Computed values

- low-density a-InGaZnO4 (ρ = 5.53 g/cm³), O atom (bonded to 1 Ga and 2 Zn; 3.47 Å from the defect) at interstitial H (charge +1; as a hydroxyl; nearest metals In at 2.5 Å, Zn at 2.6 Å, Zn at 2.8 Å, Ga at 2.9 Å and Zn at 3.2 Å): HSE06 on r²SCAN geometries (remark: such values missed their lab check; a learned potential made the glass) ¹⁷O quadrupole coupling C_Q (eQV_zz/h) 4.83 MHz
- TaN (tantalum nitride) (space group P-6m2), point defect Si(N), chemical-potential range limited by precipitation of the pure elements or by vacancies forming spontaneously, without other compounds as competing phases: PBEsol on r²SCAN geometries (remark: not checked against measurements; may not be converged with the cell's size) solution energy of Si under Ta-rich conditions, relative to bulk Si 3.38 eV, solution energy of Si under N-rich conditions, relative to bulk Si 6.05 eV
- glassy Y2Si2O7, reaction Si-O + H2O → Si-OH + H-O of one molecule with one Si-O bond, lowest-lying among such bonds considered: PBE0-D3(BJ) on r²SCAN+rVV10 geometries (remark: the same calculation in r2SCAN+rVV10 missed its lab check on reaction energies; a learned potential made the glass; the search is unsure in glasses with a metal) overall reaction energy from the free gas molecule and guest-free glass to the product (negative if downhill) -0.96 eV
- gas-phase AlCl(OH) fragmenting into Al(OH) and atomic chlorine: ωB97M-V//ωB97X-D3(BJ) (remark: not checked against measurements) bond cleavage energy at 0 K 2.83 eV
- amorphous In-Ga oxide (In:Ga = 1:1), In atom (with a share of the trapped electrons; neighbours O at 2.11 and 2.18 Å; nearest metal In at 2.83 Å; 1.76 Å from the defect) at an O vacancy holding one H (charge -1; as H on metal; the missing O was bonded to 2 In and 1 Ga; nearest metals In at 1.8 Å, In at 2.1 Å, Ga at 2.1 Å, In at 3.7 Å and Ga at 3.7 Å): r2SCAN meta-GGA (remark: such values missed their lab check, which had only other elements; a learned potential made the glass; metals trap two of the electrons, and in HSE06 such forms are almost never as stable as charge +1) ¹¹⁵In quadrupolar coupling constant C_Q -503 MHz, asymmetry parameter of the nuclear quadrupole interaction 0.88
- the aqueous cleavage of the Ti-O bond of Ti(OH)3-OTi(OH)3 (a cluster model of TiO2) by water, 3 further explicit waters, in pure water, hydrolysis: ωB97M-V/C-PCM//B3LYP-D4 (remark: this method missed its lab check; the metal has fewer neighbors than in many solids, so may react far more easily than its film; the metal may hold too few waters; ωB97M-V's barriers on metals are below measured ones; forms with a further bridge, which can be much lower, were left out) overall free-energy barrier ΔG‡ (25 °C, largest climb from the reactants or any earlier minimum) 40.0 kJ mol⁻¹, log10 of the reaction rate per bond in 1/s from the Eyring equation for pure water at 25 °C 5.8
- subsurface interstitial H under the Al-terminated RuAl(100) surface, the most weakly bound atom of an adsorbed layer of 9.8 H atoms/nm² (7 per cell), with the others left on the surface, most stable site up to 2.15 Å deep: rev-vdW-DF2 maximum host displacement Δr_max due to all H atoms in the cell 0.29 Å, lattice distortion energy of the host per cell, induced by all H atoms together 0.97 eV
- amorphous In-Ga-Zn-O (In:Ga:Zn = 1:3:2), O atom (bonded to 2 Ga and 1 Zn at 1.81 to 2.07 Å), defect-free, melt-quenched sample 2: HSE06 on r²SCAN geometries (remark: such values missed their lab check; a learned potential made the glass) ¹⁷O quadrupole coupling C_Q (eQV_zz/h) 4.84 MHz